Calculated properties

| formula | space group | system | method | remark | result |
|---|---|---|---|---|---|
| ordered In0.25Ga0.75P0.75Sb0.25 | P3m1, #156 | at 1 GPa | HSE06 hybrid DFT | - | computed band gap 0.37 eV |
| MgPb2Br5Cl | Cm, #8 | - | r2SCAN meta-GGA | - | density 5.115 g/cm³; mean distance to the nearest neighbour 2.764 Å; lattice constant a 16.62 Å; lattice constant b 4.189 Å; lattice constant c 8.149 Å; β of the conventional cell 91.51 ° |
| ordered BaPdTe0.75Se0.25 | Imm2, #44 | - | r2SCAN meta-GGA | - | volume 28.5 Å³ per atom |
| Y2FeZnC | P4/mmm, #123 | - | DFT (PBEsol) | without LO-TO splitting | highest zone-center phonon 755 cm⁻¹ |
| ordered Cd0.6Zn0.4S0.8Se0.2 | R3m, #160 | -0.5% uniaxial strain along [11-20] | MACE-MPA-0 (machine-learned potential) | without LO-TO splitting | highest zone-center phonon 306 cm⁻¹ |
| Sn2Ge9C | P3m1, #156 | - | DFT (PBEsol) | - | formation energy 0.30 eV per atom |
| SnGeSi4 | P3m1, #156 | +0.8% uniaxial strain along [0001] | SCAN | - | density of states within about 0.4 eV of the Fermi level 0.076 states/eV per atom |
| La4AsPI4 | C2/m, #12 | - | r2SCAN+D3(BJ)-ATM | - | density of states within about 0.2 eV of the Fermi level 0.361 states/eV per atom |
| ordered Mg0.2Zn0.8S0.2Te0.8 | I-4, #82 | - | PBE0-1/3 | - | lowest optical phonon at the zone centre (negative if imaginary) 65.54 cm⁻¹ |
| Li2BaGeSe2S2 | Fmm2, #42 | on the lattice of Li2PbGeSe2S2 | HSE06 hybrid DFT | without LO-TO splitting | highest zone-center phonon 411 cm⁻¹ |
| VCu4 | C2/m, #12 | - | PET-OMat-S (machine-learned potential) | not the ground state | shear modulus (Hill average) 41.22 GPa; Young's modulus (Hill average) 111.4 GPa; highest zone-centre vibration of the computed cell 257.2 cm⁻¹; Poisson's ratio (Hill average) 0.351; longitudinal speed of sound in a polycrystal 4.657 km/s; transverse speed of sound in a polycrystal 2.233 km/s |
| ordered Ba0.5Sr0.25Ca0.25 | Cmmm, #65 | - | r2SCAN meta-GGA | - | volume 56.4 Å³ per atom |